Simulation summary

[DFT (PBE)] CoNiSi2 in Pmn21, +2% biaxial strain in the (100) plane: D(E) averaged from about 0.2 eV below to about 0.2 eV above EF = 0.385 states/eV per atom, strain energy Es = 3.627 meV per atom, average of the two in-plane principal stresses (tension taken as positive) = 2.607 GPa
[DFT (PBE)] AuAlO2 in R-3m, no. 166, under 1.5 GPa pressure: volumetric strain = -1.078 %
[DFT-LDA] SiO2 in P3221, no. 154, under 9 GPa pressure: calculated band gap = 6.0 eV [measured: SiO2 (quartz, P3121) at ambient pressure: band gap = 9.0 eV (approximate)]
[PW91] HfWO5 in I4mm, no. 107: calculated minimum direct band gap = 1.549 eV
[LAK] In2PAs in F-43m (remark: doubtful: it includes the strain energy of another functional's geometry): formation energy = -0.4 eV/atom
[optB86b-vdW] Ge2SiC in P-4m2, no. 115, (100) plane strained biaxially by -2%: volume = 16 Å^3/atom
[PET-OMat-S (machine-learned potential)] GeC in I-4m2, no. 119: volume = 13 Å^3/atom
[DFT (PBE)] Sn2Si4C5Ge in P3m1, no. 156: D(E) averaged from about 0.4 eV below to about 0.4 eV above EF = 0.153 states/eV per atom